Computed values

* Si(001)-(2×1)-H surface with SB steps (unrebonded), reaction SiHCl3(g) + H* → SiHCl2* + HCl(g) (exchange with a surface group; the two bonds swap partners) at a surface Si atom at a step's edge, 4.73 nm² surface cell: ωB97M-V//r2SCAN+rVV10 (remark: not checked against measurements) E<sub>a</sub> from the adsorbed state 2.65 eV, TS energy vs. separated reactants 2.25 eV, reverse barrier from the adsorbed products 1.66 eV, energetic span of the reaction path, desorption included (largest rise from any state to a later one) 2.65 eV